Simulation summary

| Compound | Space group | Method | Result |
|---|---|---|---|
| Cs$_{3}$Bi(PO$_{4}$)$_{2}$ | P$\bar{3}$m1 | r2SCAN | shortest P–O distance 1.52 angstrom; shortest Bi–O distance 2.35 angstrom; shortest Cs–O distance 2.93 angstrom |
| Ti$_{6}$CrRu$_{5}$ | Immm | r2SCAN | shortest Ti–Ru distance 2.64 angstrom; shortest Ti–Cr distance 2.66 angstrom |
| Rb2SiF6 | Fm-3m | r2SCAN | shortest Si–F distance 1.70 angstrom; shortest Rb–F distance 3.00 angstrom |
| LaIrGe2Si | I4mm | r2SCAN | shortest Ir–Si distance 2.32 angstrom; shortest Ir–Ge distance 2.47 angstrom; shortest La–Ge distance 3.22 angstrom |
| Fr$_{2}$NaIrF$_{6}$ | Fm$\bar{3}$m | r2SCAN | shortest Ir–F distance 2.04 angstrom; shortest Na–F distance 2.41 angstrom; shortest Fr–F distance 3.15 angstrom |
| YZrRu2 | P4/mmm | r2SCAN | shortest Y–Ru distance 2.88 angstrom; shortest Zr–Ru distance 2.88 angstrom |
| La$_{2}$Rh$_{4}$BiAs$_{3}$ | P$\bar{4}$m2 | r2SCAN | shortest Rh–As distance 2.40 angstrom; shortest Rh–Bi distance 2.70 angstrom; shortest La–As distance 3.24 angstrom |
| ScPuO$_{4}$ | R$\bar{3}$m | r2SCAN | shortest Pu–O distance 2.09 angstrom; shortest Sc–O distance 2.14 angstrom |
| Y$_{2}$AgSi$_{2}$ | P4/mbm | r2SCAN | minimum Si–Si interatomic distance 2.38 angstrom; shortest Ag–Si distance 2.79 angstrom; shortest Y–Si distance 2.93 angstrom |
| GdYb$_{3}$V$_{4}$O$_{16}$ | C222 | r2SCAN | shortest V–O distance 1.70 angstrom; shortest Yb–O distance 2.25 angstrom; shortest Gd–O distance 2.33 angstrom |
| ZrTi$_{2}$ | Cmcm | r2SCAN | minimum Ti–Ti interatomic distance 2.87 angstrom; shortest Zr–Ti distance 2.98 angstrom |
| La$_{3}$Au$_{2}$Si$_{3}$ | Cmcm | r2SCAN | minimum Si–Si interatomic distance 2.35 angstrom; shortest Au–Si distance 2.53 angstrom; shortest La–Si distance 3.10 angstrom; shortest La–Au distance 3.16 angstrom |
| RbNa$_{2}$PdO$_{2}$ | Pnnm | r2SCAN | shortest Pd–O distance 1.95 angstrom; shortest Na–O distance 2.26 angstrom; shortest Rb–O distance 3.01 angstrom |
| SrNb$_{2}$Ir$_{2}$ | I4/mmm | r2SCAN | shortest Nb–Ir distance 2.59 angstrom; shortest Sr–Ir distance 3.45 angstrom |
| Ba$_{2}$BiCu$_{2}$S$_{5}$ | C2/m | r2SCAN | shortest Cu–S distance 2.26 angstrom; shortest Bi–S distance 2.82 angstrom; shortest Ba–S distance 3.14 angstrom |
| HfTi$_{2}$Ni$_{2}$Pd$_{2}$As$_{4}$ | Pm | r2SCAN | shortest Ni–As distance 2.32 angstrom; shortest Pd–As distance 2.47 angstrom; shortest Ti–As distance 2.56 angstrom; shortest Hf–As distance 2.69 angstrom |
| Mg$_{4}$IrPdIn$_{2}$ | P$\bar{6}$m2 | r2SCAN | shortest Ir–In distance 2.67 angstrom; shortest Pd–In distance 2.67 angstrom; shortest Mg–Ir distance 2.72 angstrom; shortest Mg–Pd distance 2.80 angstrom |
| BaAgRu$_{2}$O$_{8}$ | C2/m | r2SCAN | shortest Ru–O distance 1.74 angstrom; shortest Ag–O distance 2.20 angstrom; shortest Ba–O distance 2.70 angstrom |
| Na3Cu2SbO6 | C2/m | r2SCAN+U | shortest Sb–O distance 1.98 angstrom; shortest Cu–O distance 2.01 angstrom; shortest Na–O distance 2.32 angstrom |
| Pd$_{8}$PtCu$_{2}$ | C2/m | r2SCAN | shortest Pd–Cu distance 2.69 angstrom; shortest Pd–Pt distance 2.69 angstrom; minimum Pd–Pd interatomic distance 2.70 angstrom |
| titanium | R$\bar{3}$m | r2SCAN | minimum Ti–Ti interatomic distance 2.87 angstrom |
| CaMg$_{6}$Ag$_{6}$ | Immm | r2SCAN | minimum Ag–Ag interatomic distance 2.80 angstrom; shortest Mg–Ag distance 2.81 angstrom; shortest Ca–Mg distance 3.27 angstrom |
| Cs$_{2}$Hf(BO$_{3}$)$_{2}$ | R$\bar{3}$m | r2SCAN+rVV10 | shortest B–O distance 1.38 angstrom; shortest Hf–O distance 2.08 angstrom; shortest Cs–O distance 2.97 angstrom |
| NbRuPtGa | I-4m2 | r2SCAN | shortest Nb–Pt distance 2.75 angstrom; shortest Nb–Ru distance 2.75 angstrom; shortest Ru–Ga distance 2.75 angstrom |